{"compound": "MnVCo6Si4", "space_group": "C2/m", "system": "on the lattice of MnVCo6Ga4", "method": "r²SCAN", "remark": "without LO-TO splitting", "highest zone-center phonon [cm⁻¹]": 327}
{"compound": "ordered Cd0.4Zn0.6S", "space_group": "I-4m2", "method": "r2SCAN0", "calculated smallest direct gap [eV]": 3.643}
{"compound": "Cu2InAlTe2Se2", "space_group": "P1", "method": "PET-OMAD-S (machine-learned potential)", "shear modulus (Hill average) [GPa]": 21.90, "Young's modulus (Hill average) [GPa]": 58.29, "Poisson's ratio (Hill average)": 0.331, "longitudinal speed of sound in a polycrystal [km/s]": 3.936, "transverse speed of sound in a polycrystal [km/s]": 1.980, "elastic Debye temperature [K]": 225.1}
{"compound": "K2NaAs", "space_group": "F-43m", "method": "r²SCAN", "formation energy [eV per atom]": -0.46}
{"compound": "In4N2PAs", "space_group": "R3m", "method": "r²SCAN", "density of states within about 0.2 eV of the Fermi level [states/eV per atom]": 0.102}
{"compound": "CsGeO6I", "space_group": "P312", "method": "SevenNet-0 (machine-learned potential)", "elastic constant C44 [GPa]": 9.58, "Poisson's ratio (Hill average)": 0.288, "longitudinal speed of sound in a polycrystal [km/s]": 3.871, "transverse speed of sound in a polycrystal [km/s]": 2.111, "elastic Debye temperature [K]": 270.2}
{"compound": "Ag3B", "space_group": "P6322", "method": "optB88-vdW", "remark": "doubtful: it includes the strain energy of another functional's geometry", "formation energy [eV per atom]": 0.53}
{"compound": "CuAuHgSiSe4", "space_group": "I-4", "method": "HISS", "hole mass (harmonic mean over directions) [m_e]": 0.256}
{"compound": "Ba2SrCaO8", "space_group": "Immm", "method": "SevenNet-0 (machine-learned potential)", "volume [Å³ per atom]": 15.6}
{"compound": "Ta8Ir", "space_group": "I4/mmm", "method": "HSE", "calculated band gap [eV]": 0.00}
{"compound": "Ca2CdS3", "space_group": "Immm", "method": "r2SCAN+D3(BJ)-ATM", "lowest optical phonon at the zone centre (negative if imaginary) [cm⁻¹]": -108.3}
{"compound": "Sc2HfZn6", "space_group": "P6/mmm", "method": "GGA-PBEsol", "calculated band gap [eV]": 0.00}